Computed values

one-shot HSE06 on r²SCAN+rVV10 orbitals and geometries predicts that a vacuum-separated HfO2 (100) slab containing 6 cation planes and constructed from the non-centrosymmetric orthorhombic structure (space group Pca2_1) (P ∥ c, 1 NH3(ads) per face, 25 Å² cell) (remark: not checked against measurements; sensitive to the arrangement of H) has a change in ionisation energy from the bare film (from the bulk band edge, mean of both faces) of -1.92 eV. one-shot HSE06 on r²SCAN+rVV10 orbitals and geometries gives a free-standing (101) film of 5 cation layers cut from tetragonal (P42/nmc) Hf0.5Zr0.5O2 (indexed on a 3.6 × 3.6 × 5.2 Å cell, Hf and Zr in alternate planes, with 6 H2O taken up on each face per 45 Å² cell) (remark: not checked against measurements; some molecules are loosely bound and turn easily; sensitive to the arrangement of H) a change in ionisation energy from the bare film (from the bulk band edge, mean of both faces) of -1.91 eV. one-shot HSE06 on r²SCAN+rVV10 orbitals and geometries predicts that a vacuum-separated ZrO2 (101) slab containing 8 cation planes and constructed from the non-centrosymmetric orthorhombic structure (space group Pca2_1) (bulk polarization along c, 1×2 supercell, OH⁻ on the positive termination and H⁺ on the negative one, each at a coverage of 3 per 74 Å² cell) (remark: not checked against measurements; sensitive to the arrangement of H) has a change in ionisation energy from the bare film (from the bulk band edge, mean of both faces) of -0.79 eV.